Computed values

Formula	Case	Theory	Lattice constant a [Å]	Lattice constant b [Å]	Mean distance to the nearest neighbour [Å]	Height between the outermost atoms [Å]
Mn2AlO6	slab model of the (10-10) surface, ca. 8 Å thick, in the ordered crystal's own setting	PBEsol	4.180	4.695	1.780	7.047